Computed values

## HfO2: monoclinic HfO2 with 2 N added and 1 O removed, in charge state −2, structure 24a362
PBEsol results
energy from the start: -2.52 eV

## Si: the Si(001) surface with 1 B, 2 Cl and 2 H added, structure e687b9
PBEsol results
energy from the start: 1.23 eV

## GaN: the GaN(10−10) surface with 1 Mg and 1 O added, structure 1b112e
PBEsol results
energy from the start: 0.33 eV

## TiN: the TiN(001) surface with 1 Cl and 2 O added, and 1 N removed, structure b3cc29
PBEsol results
energy from the start: -0.07 eV